{"compound": "RuCl2(CO)3 on Al-precovered (14.9 nm⁻²), Al-terminated RuAl(100)", "system": "1.07 nm² cell", "method": "rev-vdW-DF2", "remark": "it may split as it lands; the layer is metastable", "d_min(Ru–Al), adsorbate Ru to surface Al [Å]": 2.39, "d_min(C–Al), adsorbate C to surface Al [Å]": 2.04, "d_min(O–Al), adsorbate O to surface Al [Å]": 1.82, "d_min(Cl–Al), adsorbate Cl to surface Al [Å]": 2.23, "d_max(Ru-C) within the adsorbate [Å]": 2.30, "d_max(C-O) within the adsorbate [Å]": 1.50}